Computed values

formula; case; theory; remark; activation energy for molecular desorption from the Arrhenius equation at 250 °C [eV]; log10(k_des/s⁻¹) for molecular desorption at 150 °C; log10(k_des/s⁻¹) for molecular desorption at 250 °C; log10(k_des/s⁻¹) for molecular desorption at 350 °C
methylated a-SiO₂ representing SiOCH, with surface densities of 2.8 nm⁻² for Si-CH₃ and 1.4 nm⁻² for OH; "bis(ethylcyclopentadienyl)ruthenium adsorbed on a full inhibitor layer of butyltrihydroxysilane (bound by Si(nBu)(OH)3 → SiC4H11O3* + H*; 2.8 per nm²), less one molecule per cell,, 1.45 nm² cell"; transition-state theory on ωB97M-V//r2SCAN+rVV10; "not checked against measurements; one patch of a glass that a learned potential made; the slab may have a lower form; with estimated vibrations"; 0.92; 7.3; 9.4; 10.8